Compound, Space group, Method, net magnetization [μ_B/atom]
MgMo6S8, "P-1, #2", r2SCAN meta-GGA, 0.00